{"compound": "Ta2BaO6", "space_group": "P4/mmm, #123", "method": "G0W0 with spin-orbit coupling", "calculated band gap [eV]": 3.9, "experiment": "Ta2BaO6 (orthorhombic): band gap = 4.1 eV"}
{"compound": "PdBi2", "space_group": "I4/mmm", "method": "r2SCAN+rVV10", "ħω_p (largest principal component) [eV]": 6.82, "plasma frequency spread Δω_p (max − min) [eV]": 1.15}
{"compound": "Ta3BiLi2S6", "space_group": "C2/m, #12", "method": "optB86b-vdW", "density ρ [g/cm3]": 7.13, "decomposition energy ΔE_d (compound minus competing phases) [meV/atom]": 133, "total DOS at the Fermi energy [per eV per atom]": 0.04}
{"compound": "NbTaNa2S4", "space_group": "Pmma, #51", "method": "r²SCAN", "wave-like tunneling fraction of the lattice thermal conductivity at 300 K from the Boltzmann transport equation with r2SCAN [%]": 1, "lattice thermal conductivity anisotropy κ_max/κ_min at 300 K (r2SCAN)": 5.0, "lattice thermal conductivity along the least conductive direction at 300 K (r2SCAN) [W/m·K]": 3.92, "r2SCAN average phonon linewidth-to-frequency ratio at 300 K [%]": 0.8, "max. principal κ_L (300 K, BTE, r2SCAN) [W/m·K]": 19.64, "cutoff MFP giving half of the total lattice thermal conductivity at 300 K by the BTE with the r2SCAN meta-GGA [nm]": 61.0}